DFT results

Compound  Symmetry  Case  Functional  Remark  Result
BiSbAs2O10  P-1, No. 2  -2% biaxial strain in the (100) plane  WC  doubtful  hole effective mass (harmonic mean over directions) 3.405 m0
CdSnCs2I6  P4/m, No. 83  -  DFT-PBE  -  hole effective mass (harmonic mean over directions) 0.312 m0
akimotoite (magnesium metasilicate)  -  -  WC  doubtful  hole effective mass (harmonic mean over directions) 2.192 m0
Nb2TaK3O9  Cm, No. 8  +1% biaxial strain in the (100) plane  DFT-PBE  -  hole effective mass (harmonic mean over directions) 1.692 m0
ordered Ge0.5Si0.5O2  P21, No. 4  -1.6% biaxial strain in the (001) plane  DFT-PBEsol  -  hole effective mass (harmonic mean over directions) 2.574 m0; E(ε) − E(0) 1.648 meV/atom; mean in-plane stress σ∥ (positive = tensile) -0.767 GPa
LuLaMgO4  I4mm, No. 107  -  MS2  doubtful  hole effective mass (harmonic mean over directions) 2.786 m0
CdP2  I4122  +1.5% shear strain between [110] and [001]  DFT-r2SCAN  -  hole effective mass (harmonic mean over directions) 0.540 m0; E(ε) − E(0) 0.665 meV/atom; shearing stress (τ) 0.630 GPa
Cr2CuAgO4  C2/m, No. 12  -  DFT (LDA)  -  hole effective mass (harmonic mean over directions) 1.088 m0; largest local spin magnetic moment μ_spin 2.715 μB
PbRbI2Br  P4/mmm, No. 123  at 2 GPa  DFT (LDA)  -  hole effective mass (harmonic mean over directions) 0.101 m0
PbCaHf2O6  P4/mmm  at 1.5 GPa  DFT-PBE  doubtful  hole effective mass (harmonic mean over directions) 1.476 m0
CsLiTeO4  I-4  -  DFT-PBE  -  hole effective mass (harmonic mean over directions) 2.831 m0; polycrystalline shear modulus in the Voigt-Reuss-Hill approximation 10.98 GPa; E_VRH 28.43 GPa; C11 45.75 GPa; C12 15.97 GPa
cubic perovskite yttrium orthoaluminate  -  -  DFT-PBEsol  -  hole effective mass (harmonic mean over directions) 0.735 m0
AlGaIn4P6  Cm, No. 8  -1.5% uniaxial strain along [100]  DFT-PBE  -  hole effective mass (harmonic mean over directions) 0.161 m0; E(ε) − E(0) 1.151 meV/atom; σ_uniaxial (tensile > 0) -1.000 GPa
WMoO6  P21/m  -  DFT (LDA)  -  hole effective mass (harmonic mean over directions) 1.688 m0
Ti2SnBa3O9  P4/mmm, No. 123  -  optB88-vdW  -  hole effective mass (harmonic mean over directions) 1.206 m0
ZnSnO3  Pnma  -  GLLB-SC  doubtful  hole effective mass (harmonic mean over directions) 2.438 m0